First-principles data

With PBEsol with a finer k-mesh on r2SCAN+rVV10 geometries, we obtain for a shorted capacitor of polar (Pca21) Hf0.5Zr0.5O2 (001) between Ti-ended TiN(111) electrodes (8 cation planes thick, ordered alloy, at +2% biaxial strain, rock-salt TiN strained to fit the film, abrupt single-domain model, polarization counted from cubic fluorite) (remark: the same calculation in HSE06 missed its lab check; a band edge is near the Fermi level in r2SCAN+rVV10, so carriers may spill into the film) a φBn at the interface where P points from the electrode into the film of 0.63 eV, an electron SBH at the interface on the head side of the polarization vector of 0.27 eV, a hole barrier height for polarization directed away from the interface of 3.41 eV and a depth of the valence-band maximum below the electrode Fermi level (P toward the interface) of 3.76 eV.
Calculations on a polar tetragonal (P4mm) BaTiO₃(001) slab between the (001) faces of two short-circuited chromium electrodes (17 cation planes thick, ending in BaO, bcc Cr strained to fit the film, abrupt single-domain model, polarity named as it started) with r2SCAN+rVV10 (remark: the same calculation in HSE06 missed its lab check; the film lost most of its polarization as it relaxed; carriers spilled into the film in r2SCAN+rVV10, so barriers and fields reflect a pinned band edge, not the interface; rough, as the potential in the film isn't linear) yield a φBn at the interface where P points from the electrode into the film of -0.46 eV, an electron SBH at the interface on the head side of the polarization vector of -0.47 eV, a hole barrier height for polarization directed away from the interface of 2.61 eV and a depth of the valence-band maximum below the electrode Fermi level (P toward the interface) of 2.62 eV.
With r2SCAN+rVV10, we obtain for a shorted capacitor of polar (Pca21) ZrO2 (001) between NiAl(110) electrodes (8 cation planes thick, CsCl-type NiAl strained to fit the film, abrupt single-domain model, polarization counted from cubic fluorite) (remark: the same calculation in HSE06 missed its lab check; the electrode is strained by up to 7.8%; an electrode reconstructed) a φBn at the interface where P points from the electrode into the film of 1.47 eV, an electron SBH at the interface on the head side of the polarization vector of 1.06 eV, a hole barrier height for polarization directed away from the interface of 2.96 eV and a depth of the valence-band maximum below the electrode Fermi level (P toward the interface) of 3.37 eV.
With PBEsol with a finer k-mesh on r2SCAN+rVV10 geometries, we obtain for a shorted SrVO₃(001)/PbTiO₃(001)/SrVO₃(001) MFM stack (tetragonal P4mm ferroelectric, VO₂ electrode termination) (abrupt interfaces, cubic-phase perovskite SrVO₃ strained to match a single-domain, PbO-terminated film of 17 cation planes) (remark: the same calculation in HSE06 missed its lab check; carriers spilled into the film in r2SCAN+rVV10, so barriers and fields reflect a pinned band edge, not the interface) a φBn at the interface where P points from the electrode into the film of 0.60 eV, an electron SBH at the interface on the head side of the polarization vector of -0.33 eV, a hole barrier height for polarization directed away from the interface of 1.05 eV and a depth of the valence-band maximum below the electrode Fermi level (P toward the interface) of 1.98 eV.
With LDA on r2SCAN+rVV10 geometries, we obtain for a shorted SrRuO₃(001)/BaTiO₃(001)/SrRuO₃(001) MFM stack (tetragonal P4mm ferroelectric, RuO₂ electrode termination) (17 cation planes thick, ending in BaO, cubic perovskite SrRuO3 strained to fit the film, abrupt single-domain model, with Sr in place of all the outermost cations at its top interface, polarized toward the top interface) (remark: the same calculation in HSE06 missed its lab check; sensitive to spin; a band edge may be pinned at the Fermi level) a φBn at the interface where P points from the electrode into the film of 0.74 eV, an electron SBH at the interface on the head side of the polarization vector of 0.08 eV, a hole barrier height for polarization directed away from the interface of 1.01 eV and a depth of the valence-band maximum below the electrode Fermi level (P toward the interface) of 1.67 eV.
Calculations on a shorted capacitor of polar (Pca21) Hf0.5Zr0.5O2 (001) between VO2-ended SrVO3(001) electrodes (8 cation planes thick, ordered alloy, cubic perovskite SrVO3 strained to fit the film, abrupt single-domain model, polarization counted from cubic fluorite) with PBEsol with a finer k-mesh on r2SCAN+rVV10 geometries (remark: the same calculation in HSE06 missed its lab check; the electrode is strained by up to 6.8%; an electrode reconstructed; sensitive to spin) yield a φBn at the interface where P points from the electrode into the film of 2.32 eV, an electron SBH at the interface on the head side of the polarization vector of 2.40 eV, a hole barrier height for polarization directed away from the interface of 1.72 eV and a depth of the valence-band maximum below the electrode Fermi level (P toward the interface) of 1.65 eV.
With TASK on r2SCAN+rVV10 geometries, we obtain for a shorted capacitor of polar (Pca21) HfO2 (111) between Rh(111) electrodes (6 cation planes thick, fcc Rh strained to fit the film, abrupt single-domain model, polarization counted from cubic fluorite) (remark: the same calculation in HSE06 missed its lab check) a φBn at the interface where P points from the electrode into the film of 2.88 eV, an electron SBH at the interface on the head side of the polarization vector of 2.99 eV, a hole barrier height for polarization directed away from the interface of 2.93 eV and a depth of the valence-band maximum below the electrode Fermi level (P toward the interface) of 2.83 eV.
With r2SCAN+rVV10, we obtain for a wurtzite-phase AlN(0001) film with top and bottom MoSi₂(110) electrodes shorted together (8 cation planes thick, tetragonal MoSi2 strained to fit the film, abrupt single-domain model) (remark: the same calculation in HSE06 missed its lab check; an electrode reconstructed) a φBn at the interface where P points from the electrode into the film of 2.79 eV, an electron SBH at the interface on the head side of the polarization vector of 2.72 eV, a hole barrier height for polarization directed away from the interface of 2.13 eV and a depth of the valence-band maximum below the electrode Fermi level (P toward the interface) of 2.21 eV.
With RPBE on r2SCAN+rVV10 geometries, we obtain for a shorted capacitor of polar (Pca21) ZrO2 (111) between N-ended WN(0001) electrodes (6 cation planes thick, NiAs-type WN strained to fit the film, abrupt single-domain model, polarization counted from cubic fluorite) (remark: the same calculation in HSE06 missed its lab check; an electrode reconstructed) a φBn at the interface where P points from the electrode into the film of 3.23 eV, an electron SBH at the interface on the head side of the polarization vector of 2.39 eV, a hole barrier height for polarization directed away from the interface of 0.60 eV and a depth of the valence-band maximum below the electrode Fermi level (P toward the interface) of 1.44 eV.
Calculations on a polar tetragonal (P4mm) BaTiO₃(001) slab between the (001) faces of two short-circuited platinum electrodes (single-domain BaO-terminated slab at -2% biaxial misfit strain, 17 cation layers thick, fcc Pt constrained to the slab's in-plane lattice, abrupt contacts) with TASK on r2SCAN+rVV10 geometries (remark: the same calculation in HSE06 missed its lab check) yield a φBn at the interface where P points from the electrode into the film of 0.58 eV, an electron SBH at the interface on the head side of the polarization vector of 1.07 eV, a hole barrier height for polarization directed away from the interface of 2.11 eV and a depth of the valence-band maximum below the electrode Fermi level (P toward the interface) of 1.62 eV.
With RPBE on r2SCAN+rVV10 geometries, we obtain for a shorted SrMoO₃(001)/PbZr₀.₅Ti₀.₅O₃(001)/SrMoO₃(001) MFM stack (tetragonal P4mm ferroelectric, SrO electrode termination) (17 cation planes thick, ending in (Zr,Ti)O2, ordered alloy, cubic perovskite SrMoO3 strained to fit the film, abrupt single-domain model) (remark: the same calculation in HSE06 missed its lab check; carriers spilled into the film in r2SCAN+rVV10, so barriers and fields reflect a pinned band edge, not the interface) a φBn at the interface where P points from the electrode into the film of 1.14 eV, an electron SBH at the interface on the head side of the polarization vector of -0.49 eV, a hole barrier height for polarization directed away from the interface of 1.37 eV and a depth of the valence-band maximum below the electrode Fermi level (P toward the interface) of 3.01 eV.
With self-consistent HSE06 on r2SCAN+rVV10 geometries, we obtain for the Hf(0001)/w-AlN(0001)/Hf(0001) junction in short circuit (8 cation planes thick, hcp Hf strained to fit the film, single domain) (remark: the same calculation in HSE06 missed its lab check; an interface reacted; a hybrid is unreliable in the metal) a φBn at the interface where P points from the electrode into the film of 2.69 eV, an electron SBH at the interface on the head side of the polarization vector of 3.04 eV, a hole barrier height for polarization directed away from the interface of 3.00 eV and a depth of the valence-band maximum below the electrode Fermi level (P toward the interface) of 2.64 eV.
With HSE06 band edges on the r2SCAN+rVV10 line-up, we obtain for the TiN/Al₀.₆₇Sc₀.₃₃N/TiN stack in short circuit ((0001)-oriented wurtzite film, Ti-terminated (111) electrodes) (8 cation planes thick, ordered alloy with zigzag chains of the rarer cation, rock-salt TiN strained to fit the film, single domain, with 1/3 N added for each outermost cation at its top interface, polarized toward the top interface) (remark: this method missed its lab check; the electrode is strained by up to 5.6%) a φBn at the interface where P points from the electrode into the film of 1.00 eV, an electron SBH at the interface on the head side of the polarization vector of 1.98 eV, a hole barrier height for polarization directed away from the interface of 3.28 eV and a depth of the valence-band maximum below the electrode Fermi level (P toward the interface) of 2.30 eV.
With TASK on r2SCAN+rVV10 geometries, we obtain for a zero-bias junction of FE Hf₀.₅Zr₀.₅O₂(001) (Pca2_1) with W-terminated WN(0001) on both sides (single-domain ordered-alloy film of 8 cation layers, abrupt interfaces, NiAs-type WN coherently strained to the film, cubic fluorite as the polarization reference) (remark: the same calculation in HSE06 missed its lab check; the electrode is strained by up to 7.2%) a φBn at the interface where P points from the electrode into the film of 2.53 eV, an electron SBH at the interface on the head side of the polarization vector of 2.48 eV, a hole barrier height for polarization directed away from the interface of 2.83 eV and a depth of the valence-band maximum below the electrode Fermi level (P toward the interface) of 2.88 eV.
With PBEsol with a finer k-mesh on r2SCAN+rVV10 geometries, we obtain for a shorted capacitor of polar (Pca21) ZrO2 (001) between Pt(111) electrodes (8 cation planes thick, fcc Pt strained to fit the film, abrupt single-domain model, polarization counted from cubic fluorite) (remark: the same calculation in HSE06 missed its lab check; the electrode is strained by up to 5.3%; an electrode reconstructed) a φBn at the interface where P points from the electrode into the film of 2.29 eV, an electron SBH at the interface on the head side of the polarization vector of 2.37 eV, a hole barrier height for polarization directed away from the interface of 1.53 eV and a depth of the valence-band maximum below the electrode Fermi level (P toward the interface) of 1.44 eV.
With LDA on r2SCAN+rVV10 geometries, we obtain for a shorted capacitor of polar (Pca21) Hf0.5Zr0.5O2 (001) between Mo(110) electrodes (8 cation planes thick, ordered alloy, bcc Mo strained to fit the film, abrupt single-domain model, polarization counted from cubic fluorite, with 1/6 O added for each outermost cation at its top interface, polarized away from the top interface) (remark: the same calculation in HSE06 missed its lab check) a φBn at the interface where P points from the electrode into the film of 1.17 eV, an electron SBH at the interface on the head side of the polarization vector of 1.24 eV, a hole barrier height for polarization directed away from the interface of 2.81 eV and a depth of the valence-band maximum below the electrode Fermi level (P toward the interface) of 2.74 eV.
Calculations on a shorted SrRuO₃(001)/PbTiO₃(001)/SrRuO₃(001) MFM stack (tetragonal P4mm ferroelectric, RuO₂ electrode termination) (ferroelectric thickness 17 cation layers, PbO terminal planes, -1% strain along both in-plane axes, cubic perovskite SrRuO₃ contacts strained to match the film, ideally abrupt interfaces, one domain) with PBEsol with a finer k-mesh on r2SCAN+rVV10 geometries (remark: the same calculation in HSE06 missed its lab check; sensitive to spin; carriers spilled into the film in r2SCAN+rVV10, so barriers and fields reflect a pinned band edge, not the interface) yield a φBn at the interface where P points from the electrode into the film of 1.08 eV, an electron SBH at the interface on the head side of the polarization vector of -0.15 eV, a hole barrier height for polarization directed away from the interface of 0.57 eV and a depth of the valence-band maximum below the electrode Fermi level (P toward the interface) of 1.80 eV.
Calculations on the NiSi₂/Al₀.₆₇Sc₀.₃₃N/NiSi₂ stack in short circuit ((0001)-oriented wurtzite film, Si-terminated (111) electrodes) (8 cation planes thick, ordered alloy with zigzag chains of the rarer cation, fluorite-type NiSi2 strained to fit the film, abrupt single-domain model) with HSE06 band edges on the r2SCAN+rVV10 line-up (remark: this method missed its lab check) yield a φBn at the interface where P points from the electrode into the film of 1.56 eV, an electron SBH at the interface on the head side of the polarization vector of 1.69 eV, a hole barrier height for polarization directed away from the interface of 2.65 eV and a depth of the valence-band maximum below the electrode Fermi level (P toward the interface) of 2.52 eV.
With HSE06 band edges on the r2SCAN+rVV10 line-up, we obtain for an IrAl(001)/KNbO₃(001)/IrAl(001) capacitor (P4mm film, Ir-terminated electrodes) under short-circuit boundary conditions (NbO₂-terminated film of 17 cation planes, IrAl electrodes (CsCl structure) coherently strained to the film, sharp interfaces, monodomain) (remark: this method missed its lab check; the electrode is strained by up to 6.1%; sensitive to the k-mesh; carriers spilled into the film in r2SCAN+rVV10, so barriers and fields reflect a pinned band edge, not the interface) a φBn at the interface where P points from the electrode into the film of 0.34 eV, an electron SBH at the interface on the head side of the polarization vector of -0.31 eV, a hole barrier height for polarization directed away from the interface of 2.57 eV and a depth of the valence-band maximum below the electrode Fermi level (P toward the interface) of 3.21 eV.
Calculations on a shorted capacitor of monoclinic (P21/c) HfO2 (001) between Ti-ended TiN(111) electrodes (8 cation planes thick, clamped to the polar phase's lattice, twofold axis a along the polar phase's long axis, rock-salt TiN strained to fit the film, abrupt single-domain model) with HSE06 band edges on the r2SCAN+rVV10 line-up (remark: this method missed its lab check) yield an electron barrier height averaged over both interfaces of 0.97 eV and a valence band offset to the electrode Fermi level, averaged over both interfaces of 4.72 eV.
Calculations on a shorted capacitor of polar (Pca21) Hf0.5Zr0.5O2 (001) on Ti-ended TiN(111) and under W(110) (8 cation planes thick, ordered alloy, rock-salt TiN and bcc W strained to fit the film, abrupt single-domain model, polarization counted from cubic fluorite, polarized toward the top interface) with LDA on r2SCAN+rVV10 geometries (remark: the same calculation in HSE06 missed its lab check) yield a φBn at the interface where P points from the electrode into the film of 0.90 eV, an electron SBH at the interface on the head side of the polarization vector of 1.54 eV, a hole barrier height for polarization directed away from the interface of 3.11 eV and a depth of the valence-band maximum below the electrode Fermi level (P toward the interface) of 2.47 eV.
Calculations on a shorted SrRuO₃(001)/PbZr₀.₅Ti₀.₅O₃(001)/SrRuO₃(001) MFM stack (tetragonal P4mm ferroelectric, SrO electrode termination) (17 cation planes thick, ending in (Zr,Ti)O2, ordered alloy, cubic perovskite SrRuO3 strained to fit the film, abrupt single-domain model) with spin-polarized r2SCAN+rVV10 on geometries relaxed without spin (remark: the same calculation in HSE06 missed its lab check; sensitive to spin; a band edge is near the Fermi level in r2SCAN+rVV10, so carriers may spill into the film) yield a φBn at the interface where P points from the electrode into the film of 2.37 eV, an electron SBH at the interface on the head side of the polarization vector of -0.03 eV, a hole barrier height for polarization directed away from the interface of 0.47 eV and a depth of the valence-band maximum below the electrode Fermi level (P toward the interface) of 2.87 eV.
With RPBE on r2SCAN+rVV10 geometries, we obtain for a polar Pca2_1 Hf₀.₅Zr₀.₅O₂(001) slab between the (110) faces of two tungsten electrodes shorted together (8 cation monolayers of ordered alloy, misfit taken up by straining the bcc W, abrupt interfaces, no domain walls, 1/2 ML of O added at the top interface (ML = one per outermost cation), downward polarization referred to cubic fluorite) (remark: the same calculation in HSE06 missed its lab check) a φBn at the interface where P points from the electrode into the film of 1.49 eV, an electron SBH at the interface on the head side of the polarization vector of 1.68 eV, a hole barrier height for polarization directed away from the interface of 2.66 eV and a depth of the valence-band maximum below the electrode Fermi level (P toward the interface) of 2.47 eV.
Calculations on a shorted capacitor of polar (Pca21) HfO2 (001) between Al(111) electrodes (8 cation planes thick, fcc Al strained to fit the film, abrupt single-domain model, polarization counted from cubic fluorite) with self-consistent HSE06 on r2SCAN+rVV10 geometries (remark: the same calculation in HSE06 missed its lab check; the electrode is strained by up to 7.3%; a hybrid is unreliable in the metal) yield a φBn at the interface where P points from the electrode into the film of 2.09 eV, an electron SBH at the interface on the head side of the polarization vector of 2.17 eV, a hole barrier height for polarization directed away from the interface of 4.03 eV and a depth of the valence-band maximum below the electrode Fermi level (P toward the interface) of 3.96 eV.
Calculations on the Al(111)/w-Al₀.₆₇Sc₀.₃₃N(0001)/Al(111) capacitor in short circuit (8 cation planes thick, ordered alloy with zigzag chains of the rarer cation, fcc Al strained to fit the film, abrupt single-domain model, with 1 N added for each outermost cation at its top interface, polarized away from the top interface) with PBEsol on r2SCAN+rVV10 geometries (remark: the same calculation in HSE06 missed its lab check; an electrode reconstructed) yield a φBn at the interface where P points from the electrode into the film of 1.20 eV, an electron SBH at the interface on the head side of the polarization vector of 0.75 eV, a hole barrier height for polarization directed away from the interface of 1.46 eV and a depth of the valence-band maximum below the electrode Fermi level (P toward the interface) of 1.90 eV.
With HSE06 band edges on the r2SCAN+rVV10 line-up, we obtain for the Pt(111)/w-Zn₀.₆₇Mg₀.₃₃O(0001)/Pt(111) capacitor in short circuit (8 cation layers, ordered zigzag chains of the minority cation, mismatch taken up by straining the fcc Pt, abrupt interfaces, no domain walls) (remark: this method missed its lab check) a φBn at the interface where P points from the electrode into the film of 0.85 eV, an electron SBH at the interface on the head side of the polarization vector of 1.44 eV, a hole barrier height for polarization directed away from the interface of 2.59 eV and a depth of the valence-band maximum below the electrode Fermi level (P toward the interface) of 2.01 eV.
Calculations on a shorted capacitor of wurtzite Al0.67Sc0.33N (0001) on Pt(111) and under Al(111) (8 cation planes thick, ordered alloy with zigzag chains of the rarer cation, fcc Pt and fcc Al strained to fit the film, abrupt single-domain model, polarized away from the top interface) with HSE06 band edges on the r2SCAN+rVV10 line-up (remark: this method missed its lab check; an electrode reconstructed) yield a φBn at the interface where P points from the electrode into the film of 1.41 eV, an electron SBH at the interface on the head side of the polarization vector of 2.60 eV, a hole barrier height for polarization directed away from the interface of 2.97 eV and a depth of the valence-band maximum below the electrode Fermi level (P toward the interface) of 1.78 eV.
With RPBE on r2SCAN+rVV10 geometries, we obtain for a polar tetragonal (P4mm) PbZr₀.₅Ti₀.₅O₃(001) slab between the (001) faces of two short-circuited aluminum electrodes (17 cation planes thick, ending in (Zr,Ti)O2, ordered alloy, fcc Al strained to fit the film, abrupt single-domain model) (remark: the same calculation in HSE06 missed its lab check; carriers spilled into the film in r2SCAN+rVV10, so barriers and fields reflect a pinned band edge, not the interface) a φBn at the interface where P points from the electrode into the film of -0.22 eV, an electron SBH at the interface on the head side of the polarization vector of 0.52 eV, a hole barrier height for polarization directed away from the interface of 2.70 eV and a depth of the valence-band maximum below the electrode Fermi level (P toward the interface) of 1.96 eV.
Calculations on a polar tetragonal (P4mm) BaTiO₃(001) slab between the (001) faces of two short-circuited iron electrodes (17 cation-containing layers, BaO facing the electrodes, body-centred cubic Fe strained into registry with the film, atomically abrupt, monodomain) with RPBE on r2SCAN+rVV10 geometries (remark: the same calculation in HSE06 missed its lab check; sensitive to the k-mesh; carriers spilled into the film in r2SCAN+rVV10, so barriers and fields reflect a pinned band edge, not the interface) yield a φBn at the interface where P points from the electrode into the film of -0.21 eV, an electron SBH at the interface on the head side of the polarization vector of -0.23 eV, a hole barrier height for polarization directed away from the interface of 2.09 eV and a depth of the valence-band maximum below the electrode Fermi level (P toward the interface) of 2.11 eV.
With LDA on r2SCAN+rVV10 geometries, we obtain for a shorted capacitor of wurtzite AlN (0001) between Al-ended CoAl(001) electrodes (8 cation planes thick, CsCl-type CoAl strained to fit the film, abrupt single-domain model) (remark: the same calculation in HSE06 missed its lab check) a φBn at the interface where P points from the electrode into the film of 1.45 eV, an electron SBH at the interface on the head side of the polarization vector of 2.48 eV, a hole barrier height for polarization directed away from the interface of 2.90 eV and a depth of the valence-band maximum below the electrode Fermi level (P toward the interface) of 1.87 eV.
Calculations on a shorted capacitor of polar (Pca21) Hf0.5Zr0.5O2 (111) between Ru(0001) electrodes (6 cation planes thick, ordered alloy, hcp Ru strained to fit the film, abrupt single-domain model, polarization counted from cubic fluorite, with 1/2 F added for each outermost cation at its top interface, polarized away from the top interface) with PBEsol on r2SCAN+rVV10 geometries (remark: the same calculation in HSE06 missed its lab check) yield a φBn at the interface where P points from the electrode into the film of 1.53 eV, an electron SBH at the interface on the head side of the polarization vector of 1.77 eV, a hole barrier height for polarization directed away from the interface of 2.51 eV and a depth of the valence-band maximum below the electrode Fermi level (P toward the interface) of 2.26 eV.
With RPBE on r2SCAN+rVV10 geometries, we obtain for a shorted capacitor of wurtzite Al0.75Sc0.25N (0001) between Hf(0001) electrodes (8 cation planes thick, ordered alloy with zigzag chains of the rarer cation, hcp Hf strained to fit the film, single domain) (remark: the same calculation in HSE06 missed its lab check; an interface reacted) a φBn at the interface where P points from the electrode into the film of 0.90 eV, an electron SBH at the interface on the head side of the polarization vector of 1.64 eV, a hole barrier height for polarization directed away from the interface of 2.88 eV and a depth of the valence-band maximum below the electrode Fermi level (P toward the interface) of 2.14 eV.